| formula | space group | case | theory | remark | result |
|---|---|---|---|---|---|
| sapphire (aluminium oxide) | - | complex formed by Cl incorporated on the O sublattice and Ca incorporated on the Al sublattice (Cl_O–Ca_Al), charge +1, spin 1/2, about C1 symmetry, nucleus: Ca with 7 O at 2.09 to 2.86 Å and 1 Cl at 2.51 Å, part of the defect, 4.0 Å from the atom with the most spin | PBEsol on HSE06 geometries | the isotropic part lacks core polarization | ⁴³Ca Fermi-contact hyperfine constant -7.42 MHz; anisotropic ⁴³Ca hyperfine constant b (A∥ = a + 2b) -4.40 MHz |
| amorphous In-Zn oxide (In:Zn = 1:3) | - | O atom (bonded to 2 In and 2 Zn; 2.83 Å from the defect) at an O vacancy (charge 0; the missing O was bonded to 2 In and 1 Zn; nearest metals Zn at 1.2 Å, In at 1.9 Å, In at 2.1 Å, Zn at 3.2 Å and Zn at 3.4 Å) | LAK on r2SCAN geometries | such values missed their lab check; a learned potential made the glass | ¹⁷O NMR quadrupolar coupling parameter C_Q 3.83 MHz |
| reaction tmeda* → CH3N(CH2)CH2CH2N(CH3)CH3* + H* on Al-terminated Ni2Al3(10-11) | - | tmeda: tetramethylethylenediamine | rev-vdW-DF2 | this method missed its lab check | activation barrier relative to the adsorbed reactant 1.29 eV; ETS − E(gas-phase reactant) -0.37 eV |
| TiTaN2 | I41/amd | Ag migration by the vacancy mechanism, an ordered alloy, on N's site, paired with a vacancy of N | RPBE on r2SCAN geometries | not checked against measurements | solute–vacancy binding energy (positive = attractive) 0.48 eV |
| α-cristobalite SiO2(101) with 4.9 single silanols per nm² | - | C atom (in C4H11N2Sb; bonded to 3 H and N; C-N 1.45 Å) of the adsorbed product of the step O-Sb(NMe2)2* + H → O-Sb(NMe2)(NMeCH2)* + H2 (earlier: Sb(NMe2)3 binds at O-H and loses NMe2 as HNMe2), coverage 0.61 per nm² | r2SCAN on r2SCAN+rVV10 geometries | the product may have lower forms; less sure, as electrons probably drifted into a level that the hole pulls down | Bader charge of C with the core hole (hole charge included) -0.73 e; increase in the adsorbate's Bader electron population with the core hole (an overestimate of the charge transfer) 0.10 |
| a free-standing (001) film of 8 cation layers cut from tetragonal (P42/nmc) Hf0.5Zr0.5O2 | - | indexed on a 3.6 × 3.6 × 5.2 Å cell, Hf and Zr in alternate planes, with 2 × (O replaced by 2 F) on each face per 26 Å² cell | r2SCAN+rVV10 | not checked against measurements; it may have no barrier to the lower form; only metastable | average bond length in cation layer 1 from the surface with the higher vacuum level 2.084 Å; average bond length in cation layer 2 from the surface with the higher vacuum level 2.154 Å; average bond length in cation layer 3 from the surface with the higher vacuum level 2.161 Å; average bond length in cation layer 4 from the surface with the higher vacuum level 2.160 Å; average bond length in cation layer 5 from the surface with the higher vacuum level 2.160 Å; average bond length in cation layer 6 from the surface with the higher vacuum level 2.161 Å |
| bilayer of GaSe-type GaInS2 (S-Ga-In-S from the bottom) on HfSe2 in AbC AccA stacking | - | stacking written from the bottom layer up, anion sites capitalized, lattice mismatch fully accommodated by strain | r2SCAN+rVV10 | not checked against measurements | spacing of the atomic planes bounding the van der Waals gap 3.143 Å; change in electrostatic potential from the bottom vacuum to the top vacuum -370.3 mV; interlayer C-mode frequency (rigid-layer approximation) 14.4 cm⁻¹; interlayer breathing mode frequency in the rigid-layer approximation 28.1 cm⁻¹; areal density of electrons transferred from the bottom to the top layer -0.21 ×10¹² cm⁻² |
| adsorbed Cu monomer on N-modified Pt(111) (¼ ML N) | - | - | RPBE | not checked against measurements; the added element's arrangement is assumed | lowest-barrier direction's hop activation energy 0.188 eV |
| tetragonal strontium titanium oxide | I4/mcm | Ni incorporated on the Ti sublattice (Ni_Ti), charge -1, spin 1/2, about C1 symmetry, nucleus: O with 1 Ni at 1.92 Å, 1 Ti at 1.92 Å and 4 Sr at 2.66 to 2.79 Å, 1.92 Å from the atom with the most spin | DFT-HSE06 | some of the distortion may be the host's own | isotropic ¹⁷O hyperfine constant A_iso -10.0 MHz; anisotropic ¹⁷O hyperfine coupling constant b (A∥ = a + 2b) 2.03 MHz; electric quadrupole interaction constant eQV_zz/h of O-17 -5.16 MHz; η_EFG 0.01; local spin population from Voronoi analysis -0.021 electrons; s-orbital spin population in the atom's PAW sphere 0.001 electrons |
| CH3CH2O(ad) on a Rh(111) slab preloaded with 1.9 acac ligands per nm² | - | 1.57 nm² cell, acac: acetylacetonate | RPBE//rev-vdW-DF2 | the same calculation in rev-vdW-DF2 missed its lab check on clean surfaces; the clean surface's cell may differ in width | adsorption energy difference from the bare surface (positive if weaker) 0.46 eV |
| rutile stannic oxide | P42/mnm | Rh incorporated on the Sn sublattice (Rh_Sn), charge 0, spin 1/2, about D2h symmetry, nucleus: Sn with 6 O at 2.06 to 2.07 Å, 5.87 Å from the atom with the most spin, mean of 4 alike | DFT-HSE06 | the isotropic part lacks core polarization | isotropic component of the tin-119 hyperfine tensor 2.12 MHz; anisotropic ¹¹⁹Sn hyperfine coupling constant b (A∥ = a + 2b) -0.07 MHz |
| zinc-blende GaAs | F-43m | O on As's site next to Si on Ga's site, charge +2, Cs symmetry, local vibrational mode: the 3rd highest of 4 | DFT-r2SCAN | - | harmonic vibrational frequency shift on substituting ³⁰Si for the defect's ²⁸Si -5.9 cm⁻¹; change in harmonic vibrational frequency upon ¹⁸O labeling of the ¹⁶O atom of the defect -9.1 cm⁻¹ |